Computed values

* Ba₆La₃Cu₆Ta₃O₂₅ (space group #65): r²SCAN density 7.46 g/cm³, energy above competing phases 4 meV/atom, cohesive energy 5.91 eV/atom, states at Fermi level 0.07 per eV per atom
* ZrGa₃ (space group #139): r²SCAN density 7.25 g/cm³, energy above competing phases 12 meV/atom, cohesive energy 4.06 eV/atom, states at Fermi level 0.26 per eV per atom
* Be₃Al₂C₃ (space group #8): r²SCAN energy of formation -0.15 eV/atom
* Ta₂Ga₅Al (space group #4): r²SCAN+rVV10 bulk modulus 149 GPa
* LiBaAl₃N₄ (space group #8): r²SCAN+rVV10 theoretical band gap 2.38 eV
* TiN (titanium mononitride) (space group #194): r²SCAN net moment 0.00 μB/atom
* Mn6AlSi (space group P4/mmm): r²SCAN theoretical band gap 0.00 eV
* Mg₅Al₂Te₈ (space group #119), (1 1 1) surface: r²SCAN+rVV10 (remark: perhaps lowered by a distortion) surface energy 0.51 J/m2
* chalcopyrite ZnGeSb₂: HSEsol theoretical band gap 0.61 eV
* Zr₂N₃H₂ (space group #166), (0001) surface: rev-vdW-DF2 work function 2.80 eV
* KPd₂ (space group #194), H interstitial defect: r²SCAN binding energy of one added H atom 0.80 eV, volume that one added H atom takes up 8.4 Å³, change of the cell's net moment with one H atom added 0.00 μB
* Mn3In2Cl8 (space group C2/m): r²SCAN+rVV10 density 3.42 g/cm³, energy above competing phases 28 meV/atom, cohesive energy 3.46 eV/atom